When Pt migration along the Σ5 (310)[001] symmetric tilt grain boundary in fcc Rh is calculated with RPBE (remark: the same calculation in r2SCAN missed its lab check), the segregation energy relative to the most stable site in bulk Rh (negative = favourable) is -0.16 eV.